First-principles data

Crystal, System, Method, Remark, Adsorption energy (negative if bound) [eV]
adsorbed HCl on silicon-terminated MoSi₂(10-11) (hexagonal polymorph), -, rev-vdW-DF2, "this method missed its lab check; some starts fell apart, so it may be short-lived", -0.26
B₂H₆ on a distorted clean cubic TaN(100) surface, 0.65 intact molecules per nm², RPBE, "the same calculation in r2SCAN+rVV10 missed its lab check; the thin slab distorts; the surface is metastable, as it has a lower form; at best metastable, as a reacted form is lower in r2SCAN+rVV10", -0.02